DFT results

We ran r²SCAN on the cobalt tungsten germanide Co2WGe2 in I4/mmm and found that its mean density of states in a window of roughly ±0.2 eV centred on E_F is 0.786 states/eV per atom.
We ran PBEsol on Ni2PtAl3 intermetallic in P3m1 (+1% biaxial strain in the (10-10) plane) and found that its mean density of states in a window of roughly ±0.2 eV centred on E_F is 0.505 states/eV per atom, its E_strain is 1.865 meV/atom and its mean in-plane stress σ_∥ (positive = tensile) is 2.418 GPa.
When the indium gallium nitride InGa6N7 in R3m (-1% uniaxial strain along [1-100]) is calculated with PBEsol, the calculated lowest direct bandgap is 0.657 eV.
When Ru4CoIr7 intermetallic in C2 (-3.6% uniaxial strain along [010]) is calculated with r²SCAN, the largest Ru–ligand distance in the first coordination shell is 2.715 Å and the average Poisson strain is 0.815 %.
When Hf2MoCd intermetallic in P4/mmm is calculated with MACE-MPA-0 (machine-learned potential), the bulk modulus B is 118 GPa.
When SrMoO4 in I4/mcm is calculated with r²SCAN (remark: doubtful), the hole effective mass (harmonic mean over directions) is 1.692 mₑ.
We ran PBEsol on RbSnBi intermetallic in P63mc (remark: doubtful) and found that its one-third of the trace of the high-frequency dielectric tensor is 19.56 and its direction-averaged n(0) is 4.423.
When LiZnAs in P63mc is calculated with HSE06, the calculated E_gap is 1.4 eV. As measured, LiZnAs (F-43m) has a band gap of 1.51 eV.